Calculated properties

1. monoclinic MgPb4Se5 (010) [C2/m], 8.4 Å thick layer: r²SCAN computed smallest direct gap 1.796 eV
2. monoclinic Ag4Ga5Zn2 (110) [C2/m], 8.7 Å thick layer: GGA-PBEsol work function 4.3 eV
3. tetragonal Cu4PdY5 (110) [P4/mmm], 7.3 Å thick layer: GGA-PBEsol surface energy 1.2 J/m2
4. BaGa5 [P6/mmm], (10-10) surface, 7.9 Å film: r2SCAN+SOC (remark: doubtful) density of states within about 0.2 eV of the Fermi level 0.276 states/eV per atom
5. RuH [Fm-3m], (110) surface, 8.4 Å film: r²SCAN work function 4.3 eV
6. tetragonal AsFrNa2S4 (100) [I-42m], 7.2 Å thick layer: GGA-PBEsol ionization energy 5.7 eV
7. orthorhombic Al7CaNi5 [Imm2], neutral Al-site vacancy (V_Al) (next to 8 Al, 1 Ca and 5 Ni), supercell size: 26 atoms, reference: pure elements: GGA-PBEsol formation energy 2.3 eV
8. monoclinic Mn2Zn5 (100) [C2/c], 11.7 Å thick layer: HSE (remark: not the ground state) computed band gap 0.0 eV
9. triclinic Ga3Sr3Zn8 [P-1], neutral Sr-site vacancy (V_Sr) (next to 4 Ga and 12 Zn), 28-atom supercell: GGA-PBEsol density of states within about 0.4 eV of the Fermi level 0.373 states/eV per atom
10. SnGe7 [R3], neutral Ge vacancy (site 2 of 3), 32-atom cell, Ge-rich: r²SCAN formation energy 1.3 eV
11. Mg2Sc2Au2AgZn [P-4m2]: r2SCAN+SOC density of states within about 0.4 eV of the Fermi level 0.487 states/eV per atom
12. rhombohedral CaHgI2 (11-20) [R-3m], 11.0 Å thick layer: GGA-PBEsol electron affinity 2.5 eV